Calculated properties

1. bare Re(0001), ordered monolayer of the amine C6H7N (R-NH2 → RNH2*, R = phenyl): BEEF-vdW on rev-vdW-DF2 geometries (remark: this kind of calculation missed its lab check; at one density or more, not every molecule is bonded to the surface; at one density or more, a ring has leant over, and binds through its carbons) optimal packing density among 3.81, 4.36 and 5.08 (lowest energy per molecule) 4.36 molecules/nm²
2. Si-H scission in the SiGe cluster model SiH2(GeH3)-H by H2O, assisted by H3PO4, in water, 3 further explicit waters, etchant at 1 mol/L, direct path with no adduct: PBE0-D3(BJ)/SMD//B3LYP-D4 (remark: this method missed its lab check) reactant-complex free energy at 25 °C, referenced to the free reactants 23.9 kJ mol⁻¹, ΔG_TS relative to the free reactants at 25 °C (Si–O formed, Si–H broken, 4 H transferred) 126.6 kJ mol⁻¹, relative free energy of the product complex (PC) at 25 °C, with the sum of the isolated reactants set to zero -18.6 kJ mol⁻¹